harmonic transition-state theory on r2SCAN+rVV10//rev-vdW-DF2 gives the reaction RhCl(PF3)2* → Rh(PF3)2* + Cl* on Rh(111) (remark: the same calculation in rev-vdW-DF2 missed its lab check on barriers; it probably has a faster way to split; the slab's lower magnetic state isn't used) a decadic logarithm of the forward rate coefficient in s⁻¹ at 200 °C of 10.8, a decadic logarithm of the forward rate coefficient in s⁻¹ at 300 °C of 11.2, a decadic logarithm of the forward rate coefficient in s⁻¹ at 400 °C of 11.5, a log10 kb (s⁻¹ per site, unit coverages) at 300 °C of 11.0 and a log10 of the reactive sticking coefficient at 300 °C of 0.0. harmonic transition-state theory on rev-vdW-DF2 predicts that the decomposition of surface-bound CH3NH2 to surface-bound CH3NH and hydrogen adatom on Ru(0001) (remark: this method missed its lab check on barriers) has a decadic logarithm of the forward rate coefficient in s⁻¹ at 200 °C of 2.0, a decadic logarithm of the forward rate coefficient in s⁻¹ at 300 °C of 3.9, a decadic logarithm of the forward rate coefficient in s⁻¹ at 400 °C of 5.2, a log10 kb (s⁻¹ per site, unit coverages) at 300 °C of 1.3 and a log10 of the reactive sticking coefficient at 300 °C of -1.3. harmonic transition-state theory on r2SCAN+rVV10//rev-vdW-DF2 predicts that the decomposition of surface-bound CH3CO to surface-bound CH2CO and hydrogen adatom on Ir(211) (remark: the same calculation in rev-vdW-DF2 missed its lab check on barriers) has a decadic logarithm of the forward rate coefficient in s⁻¹ at 200 °C of 4.3, a decadic logarithm of the forward rate coefficient in s⁻¹ at 300 °C of 5.7, a decadic logarithm of the forward rate coefficient in s⁻¹ at 400 °C of 6.8 and a log10 kb (s⁻¹ per site, unit coverages) at 300 °C of 4.4. harmonic transition-state theory on RPBE//rev-vdW-DF2 gives the reaction CH3OH* → CH3* + OH* on Mo(110) (remark: a lower path, on which other bonds change too, may exist) a decadic logarithm of the forward rate coefficient in s⁻¹ at 200 °C of 1.1, a decadic logarithm of the forward rate coefficient in s⁻¹ at 300 °C of 3.3, a decadic logarithm of the forward rate coefficient in s⁻¹ at 400 °C of 4.8, a log10 kb (s⁻¹ per site, unit coverages) at 300 °C of -10.4 and a log10 of the reactive sticking coefficient at 300 °C of -10.8.